{"compound": "4H-silicon carbide", "system": "complex formed by Sc substituting for Si and a C vacancy defect, 4H polytype, charge -2, spin 1/2, on the hexagonal site of C and the quasi-cubic site of Si, about Cs symmetry, nucleus: Si with 3 C at 1.91 to 1.92 Å, 2.67 Å from the atom with the most spin", "method": "DD-PBE0 on HSE06 geometries", "remark": "the isotropic part lacks core polarization", "²⁹Si isotropic hf coupling (A_xx + A_yy + A_zz)/3 [MHz]": 24.2, "axial component b of the ²⁹Si hyperfine tensor (A∥ = a + 2b) [MHz]": 0.93}
{"compound": "(0001) face of beta-Si3N4 bearing 6.0 OH and 6.0 NH species per square nanometre", "system": "Al atom (bonded to 3 C, and to O of the surface) of intact adsorbed AlEt3, adsorbed at a surface density of 0.67 × 10¹⁴ per cm²", "method": "PBEsol ΔSCF on r2SCAN+rVV10 geometries", "remark": "not checked against measurements; the surface is metastable, as it has a lower form", "Al 2p3/2 CLS (reference: Al coordinated to 3 C in a free Et3Al molecule) [eV]": -1.44}
{"compound": "hydroxylated (101) face of α-cristobalite SiO2 with 4.9 OH nm⁻² present as single silanols", "system": "band of the O-H stretch of OH bonded to Al and Si (mixed with the O-H stretch of weakly hydrogen-bonded OH bonded to Si; one mode per cell) at the reacting site after the step O-SiMe3* + Al2Me6 → O-Al2Me5* + SiMe4 (earlier: SiMe3(NMe2) binds at O-H and loses NMe2 as HNMe2), computational cell 1.6 nm² in area", "method": "DFT-PBEsol", "remark": "not checked against measurements; the product may have lower forms", "IR intensity per cell with the field normal to the surface [km/mol]": 1.6}
{"compound": "SiHCl3* on Si-terminated C54-TiSi2(111) with 4.4 preadsorbed CH3CH(CH3)O* per nm²", "system": "slab area 1.36 × 10⁻¹⁴ cm² per cell", "method": "RPBE//rev-vdW-DF2", "remark": "the same calculation in rev-vdW-DF2 missed its lab check on clean surfaces; the surface itself rearranges; the layer rearranges into a lower form than its reference; a pose with a barely broken bond is lower; an adsorbed state may be short-lived; the search may have missed a lower arrangement of the layer", "adsorption energy penalty vs. the clean surface (positive = weaker binding) [eV]": -0.07}
{"compound": "the reaction BF2* → BF* + F* on Ir(100)", "method": "harmonic transition-state theory on r2SCAN+rVV10//rev-vdW-DF2", "remark": "the same calculation in rev-vdW-DF2 missed its lab check on barriers", "log10(k_f/s⁻¹) at 200 °C": 4.9, "log10(k_f/s⁻¹) at 300 °C": 6.2, "log10(k_f/s⁻¹) at 400 °C": 7.0, "lg(k_rev/s⁻¹) at 300 °C, site-normalised, unit coverages": 7.1}
{"compound": "amorphous In-Ga-Zn oxide (In:Ga:Zn = 2:1:3)", "system": "In atom (bonded to 6 O; 2.82 Å from the defect) at two interstitial H from a split H2 (charge 0; as one H on metal and a hydroxyl; the metals nearest to either H are Zn at 1.7 Å, Zn at 1.8 Å, Zn at 2.2 Å, In at 2.6 Å and In at 2.8 Å)", "method": "LAK on r2SCAN geometries", "remark": "such values missed their lab check, which had only other elements; a learned potential made the glass", "quadrupole coupling constant C_Q of ¹¹⁵In [MHz]": -372}
{"compound": "the gas-phase ligand exchange CuI + BCl3 → CuCl + BCl2I", "method": "PBE0-D3(BJ)//ωB97X-D3(BJ)", "remark": "not checked against measurements", "298 K reaction enthalpy [kJ/mol]": 71.5}
{"compound": "aqueous cleavage of the Ge-H bond of GeH3-H by HF2⁻ with NH4⁺", "system": "direct reaction with 1 M pre-associated etchant without forming an adduct, 3 extra explicit solvent waters", "method": "ωB97M-V/SMD//B3LYP-D4", "remark": "this method missed its lab check; the change with temperature is unreliable; ωB97M-V's barriers for Ge and SiGe are far above those from measured etch rates", "Gibbs energy of activation at 80 °C taken as the largest increase from the reactants or any preceding minimum [kJ/mol]": 135.3, "base-10 logarithm of the per-bond Eyring rate in s⁻¹ at 80 °C and a pre-associated etchant concentration of 1 mol L⁻¹": -7.1}
{"compound": "slab of Ge(110) whose top-layer atoms are each capped with one H", "system": "etch step (*Ge)GeF3 → *GeF + GeF2(g) (GeF2 leaving; once the site has reacted with 2 HF), simulation box with 1.36 nm² in-plane area", "method": "r2SCAN+rVV10", "Ge-F distance at the transition state (a bond that the reaction forms) [Å]": 2.48, "scissile Ge–F bond length in the transition structure [Å]": 1.89, "TS bond distance of the Ge–Ge bond cleaved in the reaction [Å]": 2.98}
{"compound": "reaction Mo(C6H6)2* + O* → Mo(cyclo[CCHCHCHCHCH])(C6H6)* + OH* on Mo(321)", "method": "r2SCAN+rVV10//rev-vdW-DF2", "remark": "this method puts whole depositions too far uphill; an adsorbate's ring lies on the surface, and has nearly left its metal", "reaction energy with each species adsorbed separately [eV]": 0.01}
{"compound": "TEGa/Al(111), bare surface", "system": "molecularly adsorbed at 0.91 per nm²", "method": "r2SCAN+rVV10", "remark": "this method missed its lab check; at best metastable, as a reacted form is lower in r2SCAN+rVV10", "E_ad (negative values indicate attraction to the surface) [eV]": -0.74}
{"compound": "HfSSe-on-HfSe2 bilayer, AbC AbC stacked, with the HfSSe layer ordered Se-Hf-S upward", "system": "stacking listed bottom to top, anions in uppercase, layers strained to a common in-plane lattice constant", "method": "DFT (LDA)", "remark": "not checked against measurements; rough, as the gap is nearly or fully closed", "VB edge position relative to E_vac on the upper side [eV]": -5.441, "E_CBM − E_vac (top side) [eV]": -5.298}
{"compound": "one H atom on suspended 1H-MoS2 monolayer with a closest-spaced top–bottom pair of S vacancies", "method": "RPBE-D3(0) on r2SCAN+rVV10 geometries", "remark": "r2SCAN+rVV10 missed the one such barrier measured; partly strain, at r2SCAN+rVV10's lattice constant", "transition-state energy for permeation relative to the free atom [eV]": -2.21, "through-sheet TS energy relative to ½ H2 [eV]": 0.07, "transmission transition-state energy referenced to the adsorbed atom on the undefected layer [eV]": -1.53}
{"compound": "wurtzite ZnO", "space_group": "P63mc", "system": "Se on O's site, net spin 1 μB at charge +1 and 0 μB at charge 0", "method": "DFT-HSE06", "mass-weighted atomic displacement between the relaxed +1 and 0 charge states [amu^½ Å]": 2.24, "largest single-atom relaxation between charge states +1 and 0 [Å]": 0.17}
{"compound": "SiF2CH3 adsorbed on Si-terminated ZrSi2(021) (axes c < a < b)", "method": "RPBE//rev-vdW-DF2", "remark": "the same calculation in rev-vdW-DF2 missed its lab check", "ΔE_f [CH4(g)/SiH4(g)/HF(g)/H2(g) reference] [eV]": -2.36}
{"compound": "intermediate in the formation of Pt(CH3S)F5 and HF from PtF6 and CH3SH by vapor-phase protonolysis", "system": "triplet, whose only reacting bonds are the old Pt-F and the new H-F", "method": "ωB97X-D3(BJ)", "Mayer bond order of the additional F–H bond between the two reactants": 0.18, "Hirshfeld partial charge summed over the first reactant's atoms [e]": -0.71, "net spin population on the first reactant fragment": 0.29}